Sr3NbTi2O9 (space group P-3m1, no. 164), S incorporated on the O sublattice (next to 2 Ti), sublattice concentration 1/27 by GGA-PBEsol -> substitution energy 3.77 eV
Cu2SiSe3 (space group Imm2, no. 44), Cl incorporated on the Se sublattice (next to 3 Cu and 1 Si), sublattice concentration 1/15 by DFT-LDA (remark: doubtful: it includes the strain energy of another functional's geometry) -> substitution energy 0.27 eV
Pd2BiTe3 (space group P-3m1), Se substituting for Te, 1 in 18 by TM (remark: doubtful: it includes the strain energy of another functional's geometry) -> substitution energy 0.11 eV
GaAl3N2As2 (space group P3m1, no. 156), Te incorporated on the As sublattice (next to 4 Al), sublattice concentration 1/8 by HSE (remark: doubtful: it includes the strain energy of another functional's geometry) -> substitution energy 0.96 eV
MoCoGa (space group F-43m, no. 216), Ni incorporated on the Co sublattice, sublattice concentration 1/8 by GGA-PBEsol (remark: doubtful) -> substitution energy 0.51 eV
CrB-type WB, Al incorporated on the B sublattice, sublattice concentration 1/14 by r²SCAN+SOC (remark: doubtful: it includes the strain energy of another functional's geometry) -> substitution energy 2.88 eV
Ge5Si2C (space group Cmm2, no. 35), B incorporated on the C sublattice, sublattice concentration 1/4 by r²SCAN+D3(BJ)-ATM -> substitution energy -1.26 eV
Nb7Mo (space group I4/mmm, no. 139), Re incorporated on the Mo sublattice, sublattice concentration 1/4 by r²SCAN+SOC (remark: doubtful: it includes the strain energy of another functional's geometry) -> substitution energy -0.66 eV
CaCu3Ir4O12 (space group Im-3, no. 204), Au incorporated on the Cu sublattice, sublattice concentration 1/6 by HSE -> substitution energy 1.40 eV
ordered NaBr0.2I0.8 (space group I4/mmm, no. 139), Se incorporated on the I sublattice (site 2 of 2), sublattice concentration 1/12 by DFT-LDA (remark: doubtful: it includes the strain energy of another functional's geometry) -> substitution energy 2.92 eV
HfTi2VN4 (space group P4mm, no. 99), Sn incorporated on the Ti sublattice (site 1 of 2), sublattice concentration 1/8 by MACE-MPA-0 (machine-learned potential) -> substitution energy 6.17 eV
Sc2Ni4GaGe3 (space group P-4m2, no. 115), In incorporated on the Ge sublattice (4-fold site), sublattice concentration 1/12 by HSE (remark: doubtful: it includes the strain energy of another functional's geometry) -> substitution energy 1.01 eV
Sr2Pt3AgSb4 (space group C222, no. 21), Ba incorporated on the Sr sublattice, sublattice concentration 1/6 by GGA-PBEsol -> substitution energy -0.25 eV
Ag2TeS (space group P1), Pt substituting for Ag (site 3 of 4), 1 in 16 by HSE (remark: doubtful: it includes the strain energy of another functional's geometry) -> substitution energy -0.06 eV
BaCa4Mg (space group P4/mmm, no. 123), Ag incorporated on the Mg sublattice, sublattice concentration 1/4 by MACE-MPA-0 (machine-learned potential) -> substitution energy -0.37 eV
SrAgCu2Sb2 (space group P-3m1, no. 164), Ga incorporated on the Sb sublattice, sublattice concentration 1/8 by GGA-PBEsol -> substitution energy 0.43 eV
In5Ga2AlN8 (space group P3m1, no. 156), As incorporated on the N sublattice (site 2 of 8), sublattice concentration 1/24 by GGA-PBEsol -> substitution energy 1.79 eV
Ti2CuAl3 (space group P3m1), Au substituting for Cu, 1 in 4 by r²SCAN -> substitution energy -0.81 eV
A15 Ta3Au, Ti incorporated on the Au sublattice, sublattice concentration 1/8 by HSE -> substitution energy -1.15 eV
InGaSSe (space group P2/m, no. 10), Mg incorporated on the In sublattice, sublattice concentration 1/8 by GGA-PBEsol -> substitution energy -0.20 eV
AcAlS3 (space group C2/m), As substituting for S (next to 2 Al), 1 in 18 by r²SCAN -> substitution energy 2.95 eV
mitrofanovite Pt3Te4 (space group R-3m), I substituting for Te (site 2 of 2), 1 in 16 by SevenNet-0 (machine-learned potential) (remark: doubtful: it includes the strain energy of another functional's geometry) -> substitution energy 0.35 eV
Cu3SbSe4 (space group I-42m), In substituting for Sb, 1 in 4 by TM (remark: doubtful: it includes the strain energy of another functional's geometry) -> substitution energy -1.06 eV
Ta3AlC2 MAX phase, P incorporated on the C sublattice, sublattice concentration 1/16 by GGA-PBEsol -> substitution energy 2.27 eV
HfCu2 (space group P6/mmm, no. 191), Au incorporated on the Cu sublattice, sublattice concentration 1/24 by PET-OMAD-S (machine-learned potential) -> substitution energy -0.61 eV
HgO (space group P3_221, no. 154), Ge incorporated on the O sublattice, sublattice concentration 1/12 by vdW-DF2 -> substitution energy 2.10 eV
BaSn3O4 (space group P-62c, no. 190), Bi incorporated on the Sn sublattice, sublattice concentration 1/12 by PET-OMat-S (machine-learned potential) -> substitution energy 1.29 eV
LuAgSn (space group P31m, no. 157), Bi incorporated on the Sn sublattice (next to 3 Ag and 6 Lu), sublattice concentration 1/9 by PET-MAD-S 1.6 (machine-learned potential) -> substitution energy 0.27 eV
B20 PtAl (space group P213), Ir substituting for Al, 1 in 32 by SevenNet-l3i5 (machine-learned potential) -> substitution energy 2.56 eV
GaAlN2 (space group R3m), C substituting for N (next to 1 Al and 3 Ga), 1 in 16 by PBEsol+D3 (remark: doubtful: it includes the strain energy of another functional's geometry) -> substitution energy 4.10 eV
Ba2Nb5O9 (space group P4/mmm, no. 123), La incorporated on the Ba sublattice, sublattice concentration 1/4 by DFT-LDA (remark: doubtful: it includes the strain energy of another functional's geometry) -> substitution energy 0.51 eV
Mg3MnO4 (space group Cmmm, no. 65), Al incorporated on the Mn sublattice, sublattice concentration 1/8 by GGA-PBEsol -> substitution energy -1.47 eV